DFT results

Task: estimate the HSE06 result for a Ge atom (bonded to 4 Si at 2.39 to 2.40 Å; 3.9 Å from the defect's centre; 0.7 Å into the Si0.5Ge0.5 from the interface) at a Si vacancy (charge 0; 3.5 Å into the Si0.5Ge0.5 from the interface) in a stack of pseudomorphic Si₀.₅Ge₀.₅ layer on the Si(001) substrate (remark: one small model of the interface).
Answer: ground-state IAO charge of Ge -0.09 e

Task: estimate the HSE06 result for a Ge atom (bonded to 3 O at 1.75 to 1.78 Å and 1 Ge at 2.77 Å; 1.4 Å from the defect's centre; 2.7 Å into the amorphous GeO2 from the interface) at an O vacancy (charge 0; 3.5 Å into the amorphous GeO2 from the interface) in a stack of GeO₂-on-germanium system with (001) substrate orientation (remark: one small model of the interface).
Answer: ground-state IAO charge of Ge 1.25 e